Simulation summary

Q: What does PBEsol give for ZrSnHf2Si2O12 [C2]?
A: The m_e* is 1.23 mₑ.

Q: What does PBE give for xenotime-type LuAsO4?
A: The m_e* is 0.42 mₑ.

Task: estimate the r2SCAN+D4 result for Sb4Se3TeS2 [Cm].
Answer: m_e* 0.57 mₑ

Task: estimate the PBEsol result for In2GeSiO7 [Cm].
Answer: m_e* 0.29 mₑ

Task: estimate the r2SCAN result for ScYSi2O7 [C2].
Answer: m_e* 1.92 mₑ

Task: estimate the LDA result for CdSnI3Br [Cm].
Answer: m_e* 0.54 mₑ

Q: What does WC give for SnSi5 [P21/m] (remark: doubtful: the gap is so narrow that the bands may be inverted)?
A: The m_e* is 0.26 mₑ.

Q: What does PBE give for Lu3ScGa2Al2O12 [R3]?
A: The m_e* is 0.42 mₑ.